Computed values

| formula | system | functional | remark | isotropic ⁶⁷Zn hyperfine coupling a [MHz] | axial ⁶⁷Zn hyperfine coupling b (A∥ = a + 2b) [MHz] |
|---|---|---|---|---|---|
| ZnO | V_O–Li_Zn, charge 0, spin 1/2, about Cs symmetry, nucleus: Zn with 3 O at 1.93 to 1.94 Å, 3.27 Å from the atom with the most spin | r²SCAN on HSE06 geometries | this charge is never the stable one; the isotropic part lacks core polarization | 85.5 | 6.18 |